Calculated properties

* CuFe2InSe4 (I-42m), (110) surface, ending in Se over 2 Fe, from the bulk band edges: hybrid DFT (HSE06) electron affinity (EA) 4.37 eV
* GeSi2As3 (C2/m), N_As defect, 4i site, fractional coordinates 0.33, 0, 0.33, growth regime where this defect forms most readily: r²SCAN+rVV10 with HSE06 band edges formation energy (E_F = E_g/2) 1.80 eV
* AlPS4 (P-42c), (001) surface plane, 2 S termination above AlP: r²SCAN+rVV10 specific surface energy 0.14 J/m^2
* Ga2SrAs2 (P2/m), V_As defect, Wyckoff position 2n (0.24, 0.5, 0.02): r²SCAN with HSE06 band edges (−1/−3) charge transition level above the VBM 0.76 eV, (−1/−3) charge transition level below the CBM 0.07 eV
* Pt3PdY4 (Pm), (001) surface plane, Y termination above Pd: DFT (r2SCAN) work function φ 2.51 eV
* BaLa2ZnO5 (I4/mcm), N on O's site, site 16l at 0.15 0.65 0.37: r²SCAN with HSE06 band edges E_ZPL (electron capture, initial charge 0) 2.90 eV, reorganization energy for electron capture by the q = 0 defect 0.90 eV, average phonon energy ⟨ħω⟩ for electron trapping at a defect of charge 0 52 meV, HR factor S, lower limit (e⁻ capture, charge state 0) 17.1, classical activation energy for non-radiative electron capture by a centre of charge 0 1.12 eV, photoluminescence peak energy for radiative recombination of a conduction-band electron with the defect in charge state 0 2.00 eV
* Sc5As4Se (Immm), (010) surface plane, Sc5As4Se termination above Sc5As4Se: DFT (r2SCAN) work function φ 3.74 eV
* Mo0.75Zr0.25Se2 (R3m), random alloy: r²SCAN+rVV10 heat of formation -0.85 eV atom⁻¹
* Ga2InAs3 (Cc), (010) surface plane, InGaAs termination above As: r²SCAN+rVV10 perpendicular relaxation of the outermost indium atoms away from the slab's central plane -0.42 Å, perpendicular relaxation of the outermost gallium atoms away from the slab's central plane -0.49 Å, perpendicular relaxation of the outermost arsenic atoms away from the slab's central plane 0.22 Å
* WSnCu6S8 (F-43m), H_i defect, at the chemical potential limit most favorable to the defect: r²SCAN with HSE06 band edges formation energy (E_F = E_g/2) 1.56 eV
* Zr5Ge3N (P63/mcm), (10-10) surface, ending in Ge over Zr: DFT (r2SCAN) work function φ 4.27 eV
* CuSrSbOSe2 (P21/m), Mg_Cu defect, at the chemical potential limit most favorable to the defect: r²SCAN with HSE06 band edges formation energy at the VBM for charge state +1 0.74 eV, formation energy at the VBM for charge state -1 3.72 eV